Calculated properties

| Formula | Space group | Theory | Remark | Result | lab value |
|---|---|---|---|---|---|
| Ag2Te | P2_12_12_1 | r²SCAN+rVV10 | - | ΔEf -0.08 eV/atom | Ag2Te (monoclinic, P21/c): formation enthalpy = -36 kJ/mol, or -0.124 eV/atom (298 K) |
| Y2Cu2CdTe5 | R3m | DFT-PBE | - | theoretical bandgap energy 0.51 eV | - |
| Cu(OH)F | P2_1 | r²SCAN+rVV10 | - | density ρ 4.66 g/cm^3; E_compound − E_competing phases 19 meV/atom; cohesive energy Ec 3.86 eV/atom | - |
| Hg3AsSe4Br | P6_3mc | r²SCAN+rVV10 | - | net magnetic moment μ 0.00 μ_B/atom | - |
| Tl2MnO3 | Imma | r²SCAN+U | - | atomic volume 17.9 A^3/atom | - |
| CsCuF3 | Pbcn | DFT (r2SCAN) | the magnetic order is undecided | net magnetic moment μ 0.20 μ_B/atom | - |
| LuCoBeSi | Cmcm | DFT (r2SCAN) | - | ΔEf -0.43 eV/atom | - |
| Rb2Be2O3 | Cmce | r²SCAN+rVV10 | - | atomic volume 15.0 A^3/atom | - |